First-principles data

compound, symmetry, case, functional, remark, result
SrPt5, P6/mmm, "neutral Pt vacancy (6-fold site), 36-atom cell, Sr-rich", PBEsol, -, ΔEf 0.56 eV
tetragonal InSc2MgN, P4/mmm, "neutral Sc antisite on the Mg site (Sc_Mg), 30-atom cell, from the pure elements", HSE06, doubtful: it includes the strain energy of another functional's geometry, ΔEf -1.07 eV
hexagonal AlCuZr, P-62m, -, BEEF-vdW, -, density of states N(E) averaged over approximately EF ± 0.2 eV 0.443 states/eV per atom
monoclinic PdPtBa4Br2, P2/m, "neutral native Br interstitial (Br_i), 32-atom cell, from the pure elements", r2SCAN, -, ΔEf -2.35 eV